KPdSb2 (space group R3m) by r2SCAN+rVV10 → density 5.64 g/cm3, energy above the convex hull of competing phases 51 meV per atom, cohesive energy E_c 3.19 eV/atom, electronic density of states at the Fermi level N(E_F) 0.27 per eV per atom
half-Heusler ZrPtPb by r²SCAN → density 12.13 g/cm3, energy above the convex hull of competing phases -75 meV per atom, cohesive energy E_c 5.60 eV/atom
Ba2Fe3IrAs4 (space group Ibam) by r²SCAN → density 7.30 g/cm3, energy above the convex hull of competing phases 28 meV per atom, cohesive energy E_c 4.35 eV/atom, electronic density of states at the Fermi level N(E_F) 0.26 per eV per atom
Ru2VO5 (space group Pmn2_1) by r2SCAN+U → density 6.61 g/cm3, energy above the convex hull of competing phases 52 meV per atom, electronic density of states at the Fermi level N(E_F) 0.31 per eV per atom